Simulation summary

When monoclinic PdNi3Si4 (space group Pm) is calculated with DFT-PBE, the density of states within about 0.2 eV of the Fermi energy is 0.277 states/eV per atom.
When tetragonal Ga3InN4 (space group I4/mmm) is calculated with PET-OMAD-S (machine-learned potential), the V/N is 10.3 Å3/atom.
When tetragonal Cs3NiCl5 (space group I4/mcm) is calculated with DFT-PBEsol, the V/N is 33.2 Å3/atom.
We ran rev-vdW-DF2 on Ga5P2AsSb2 (space group Cm) (remark: doubtful: the gap is so narrow that the bands may be inverted) and found that its m_e* is 0.03 m0.
We ran DFT-PBEsol on monoclinic SnGeSiSe6 (space group P2) (remark: doubtful) and found that its directionally averaged hole effective mass (harmonic mean) is 0.234 m0.
When trigonal Cs3BiSbI9 (space group P3m1) (in the Cs3BiSbBr9 lattice) is calculated with DFT-PBE, the calculated E_g is 1.33 eV.
When hexagonal FeSb (space group P63/mmc) is calculated with DFT-PBE (remark: not the ground state; doubtful), the V/N is 18.4 Å3/atom.
We ran PBE+D3(BJ) on orthorhombic WMoS3Te (space group Imm2) (-2.25% biaxial strain parallel to (010)) and found that its energy difference ΔE with respect to the unstrained lattice is 15.94 meV atom⁻¹ and its mean biaxial stress (tension positive) is -5.947 GPa.
We ran DFT-PBEsol on AlGaNAs (space group Cm) (Cm order with 56% unlike pairs) and found that its density of states within about 0.4 eV of the Fermi energy is 0.170 states/eV per atom and its energy relative to the Cm ordering with 67% unlike pairs is -27.10 meV atom⁻¹.
When tetragonal Mg5Ge3H (space group I4/mcm) is calculated with DFT-PBE, the mass density is 3.504 g cm⁻³, the mean nearest-neighbor separation is 2.345 Å, the lattice parameter a is 6.930 Å, the c lattice constant is 13.44 Å and the average distance from the Mg site to the atoms in its nearest-neighbour shell is 2.399 Å.
We ran LDA+U on cubic KLaZr2O6 (space group Fm-3m) and found that its Voigt-Reuss-Hill Poisson ratio ν_VRH is 0.279, its longitudinal wave velocity of the polycrystalline aggregate is 7.456 km/s, its transverse sound velocity v_t of the polycrystalline aggregate is 4.129 km/s and its Debye temperature Θ_D from the average sound velocity is 573.0 K.
We ran MACE-MPA-0 (machine-learned potential) on orthorhombic Ti2SiGe3 (space group C222) (-1% biaxial strain parallel to (001)) and found that its energy difference ΔE with respect to the unstrained lattice is 2.723 meV atom⁻¹ and its mean biaxial stress (tension positive) is -2.868 GPa.
When In2GaAlP4 (space group I-4) (+2% biaxial strain in the (100) plane) is calculated with revTPSS, the m_e* is 0.11 m0.
We ran PET-OMat-S (machine-learned potential) on monoclinic ZrGeSi (space group C2/c) (-2.4% uniaxial strain parallel to [001]) and found that its energy difference ΔE with respect to the unstrained lattice is 7.308 meV atom⁻¹ and its uniaxial stress (tension positive) is -5.529 GPa.
In the lab, SiO2 (amorphous) shows an electron mass of 0.5 m_e (film, tunnelling effective mass, thermally grown thin oxide, Fowler-Nordheim tunnelling). When low quartz (SiO2) (under an applied pressure of 4.5 GPa) is calculated with GLLB-SC, the m_e* is 0.51 m0.
We ran DFT (LDA) on AsMn2SbO6 (space group R3m) and found that its net spin moment is 0.80 Bohr magnetons per atom.